First-principles data

[r²SCAN] WNi2, (110) slab, approximately 11 Å thick, {111} in cubic notation, with palladium replacing the outermost nickel: work function = 5.29 eV
[HSE06] ScIn2Ga2N5 (Cm): bulk modulus = 162 GPa
[HSE06] tetragonal Ti4NbAl11 (No. 99), neutral Ti-site vacancy (site 4 of 4), pure-element reservoirs, 64-atom supercell (remark: doubtful: it includes the strain energy of another functional's geometry): defect formation energy = 1.94 eV
[PBEsol] Sc4AsSe4 (I4/m), (001) surface, 8.1 Å film: calculated band gap = 0.00 eV
[TPSS] monoclinic SnGe8Si3 (No. 6), neutral Ge-site vacancy (site 5 of 8), pure-element reservoirs, 24-atom supercell (remark: doubtful: it includes the strain energy of another functional's geometry): defect formation energy = 1.06 eV
[HSE06] orthorhombic YTaO4 (No. 31), (100) slab, 5.3 Å thin film: electron affinity = 2.43 eV
[r²SCAN] orthorhombic Al5P3Sb2 (No. 44), neutral Al-on-P antisite (site 2 of 2), 50-atom host supercell (remark: doubtful: the moment doesn't fit the electron count, so bands are partly filled on this k-mesh): net spin moment of the cell = 1.25 μB, largest spin moment on one atom = 0.179 μB
[PBEsol] D019 MoCo3 (No. 194), Mo-site Cu, 16.7% Cu substitution: density of states within about 0.4 eV of the Fermi level = 1.097 states/eV per atom, spin polarisation near the Fermi level = -17.40 %, net spin moment of the cell = 9.706 μB, largest spin moment on one atom = 0.825 μB
[r²SCAN] A15 V3Au, Au-site Lu, 25% Lu substitution: density of states within about 0.4 eV of the Fermi level = 1.232 states/eV per atom
[HSE06] YRu4Sn6 (I-42m), In substituting for Sn (site 1 of 2), 1 in 18: density of states within about 0.4 eV of the Fermi level = 0.504 states/eV per atom
[rev-vdW-DF2] trigonal Mg2B (No. 164): calculated band gap = 0.00 eV
[r2SCAN+SOC] Hf3ZrRh2 (P4mm), W substituting for Zr, 1 in 4: substitution energy = 1.18 eV